- Pd (Fm-3m): optB88-vdW (remark: doubtful) density of states N(E) averaged over approximately E_F ± 0.4 eV 1.566 states/eV per atom